Computed values

| formula | space group | system | theory | result |
|---|---|---|---|---|
| Ge₇Sb | R3m | - | PET-OMat-S (machine-learned potential) | highest zone-centre vibration of the computed cell 156.7 cm⁻¹ |
| Fe₅Co₆Si | Immm | V(Fe)⁰ (site 2 of 3), supercell size: 24 atoms | WC | density of states within about 0.4 eV of the Fermi level 0.600 states/eV per atom; spin polarisation near the Fermi level -34.00 %; net spin moment of the cell 42.9 μB; largest spin moment on one atom 2.867 μB |